clean Cu(111) surface, surface Cu atom (bonded to 9 Cu, and to 2 Al of the adsorbate; 0.1 Å above the adsorbate-free surface's top heavy atom) beside reacted Al2Cl6 (split into Al2Cl5 (on Cu) and Cl (on Cu)), coverage 1.14 per nm²; r2SCAN+rVV10 (remark: other products may be lower); shortest Cu-Cu bond distance: 2.49 angstrom; max. Cu-Cu bond distance: 2.63 angstrom; d_min(Cu_surf–Al_ads): 2.47 angstrom; longest Cu–Al bond length to the adsorbate: 2.58 angstrom